Simulation summary

Calculations on the InAs/AlInSb<sub>2</sub> heterostructure with a cation-first interface and −1% strain in AlInSb<sub>2</sub> with DFT (PBEsol) yield a magnitude of the barrier-layer strain ε<sub>b</sub> of 3.09 %. Calculations on a tetragonal Al<sub>2</sub>Au<sub>5</sub>Zr(111) slab in P4/mmm with DFT (r2SCAN) yield a surface energy σ of 0.98 J/m^2. Calculations on Ba2EuO3 in P-3m1 with r2SCAN, with faces that PET-OMat relaxed and DFT didn't yield a formation energy of a 5 nm nanoparticle (slabs relaxed with an MLIP only) of -2.781 eV per atom. With r2SCAN+rVV10, we obtain for the (001) surface of NaTe2O4Cl in P4/mmm an ionization potential (semilocal DFT) of 7.38 eV and an E<sub>vac</sub> − E<sub>CBM</sub> (semilocal DFT) of 6.87 eV. Calculations on monoclinic ScCs<sub>3</sub>Br<sub>6</sub> in P2<sub>1</sub>/c with r2SCAN+rVV10 yield a volume per atom of 40.2 Å³/atom. Calculations on monoclinic ZrMgPbF<sub>8</sub> in C2/c with DFT (r2SCAN) yield a net spin moment of 0.00 Bohr magnetons per atom. With RPBE energies in a Boltzmann average over cells with 0 to 3 CO, we obtain for Ag<sub>3</sub>Pd on Ag(111) at 40 °C a CO coverage θ of 0.25 ML. Calculations on LaIrZnAs2 in P4/nmm with DFT (r2SCAN) yield a formation enthalpy of -0.84 eV per atom. Calculations on tetragonal IrLuSi<sub>3</sub> in I4mm with DFT (r2SCAN) yield a formation enthalpy of -0.74 eV per atom. With DFT (r2SCAN), we obtain for Na8AuSc7O16 in C2/m a formation enthalpy of -2.78 eV per atom. With r2SCAN+rVV10, we obtain for orthorhombic PdNiO<sub>4</sub> in Fdd2 a net spin moment of 0.00 Bohr magnetons per atom. Calculations on orthorhombic Ir<sub>2</sub>Ca<sub>2</sub>Ge in Immm with DFT (PBE) yield a volume per atom of 20.8 Å³/atom. Calculations on monoclinic GaTe in C2/m with HSE06+D3 yield a calculated VBM–CBM gap of 1.52 eV. In experiments on it, the band gap is 1.8 eV (layered, 0 K). With DFT (r2SCAN), we obtain for orthorhombic Ir<sub>2</sub>CoLuB<sub>2</sub> in Cmmm a net spin moment of 0.00 Bohr magnetons per atom. Calculations on a neutral Zn vacancy defect in L12 ZnPt<sub>3</sub> with DFT (r2SCAN) yield a M<sub>tot</sub>(with vacancy) − M<sub>tot</sub>(pristine) of 0.00 μ_B. With DFT (r2SCAN), we obtain for tetragonal Ir<sub>4</sub>OsNi<sub>3</sub> in P-4m2 a volumetric mass density of 18.21 g/cm³, an E<sub>hull</sub> (compound itself excluded from the hull) of 78 meV atom⁻¹, an E<sub>coh</sub> per atom of 6.26 eV per atom and a density of states at the Fermi level of 0.94 per eV per atom.